formula; system; theory; remark; energy relative to AbA Bc stacking [meV per unit cell]; interlayer spacing between the facing atomic planes [Å]
bilayer of boron phosphide on MoSSe (S-Mo-Se from the bottom) midway between AbA Bc and AbA Ca stacking; atomic planes listed from the bottom, A/B/C for anions, layers strained to share one in-plane unit cell; rev-vdW-DF2; "not checked against measurements; sensitive to the choice of valence shells"; 29.89; 3.538